formula, space group, theory, isotropic aggregate V_S [km/s], Debye temperature Θ_D from the average sound velocity [K]
Fe2InS8Sc3, "R-3m, #166", MACE-MPA-0 (machine-learned potential), 2.553, 310.4